Calculated properties

Within PBE0-D3(BJ) on r²SCAN+rVV10 geometries, the reaction B-N + HBr → B-Br + H-N of one molecule with one B-N bond in SiBCN glass (H atomic fraction 8%, model stoichiometry Si28B24N54C8H10) (one 1.45 Å bond, chosen for its low-lying saddle point, between the attacked B (bonded to 3 N) and the leaving N (bonded to 1 H and 2 B, at 104° and 118° to the bond)) (remark: the glass is a bond-switching model; this glass's gap and easiest reactions may be those of defects; the molecule splits at another bond first; the attacked bond doesn't fully break) is found to have a theoretical HOMO–LUMO gap of the product cell at Γ of 4.12 eV.

Within PBE0-D3(BJ) on r²SCAN+rVV10 geometries, the reaction Al-O + H2 → Al-H + H-O of one molecule with one Al-O bond in amorphous Zr2Al2O7 network (single site chosen for a low-energy product: bond length 1.81 Å, Al under attack bound to 5 O, departing O bound to 2 Al and 1 Zr with angles of 104° and 136° to that bond) (remark: a learned potential made the glass) is found to have a theoretical band gap at Γ of the host cell before the molecule is added of 6.10 eV and a theoretical HOMO–LUMO gap of the reactant-complex cell at Γ of 6.14 eV.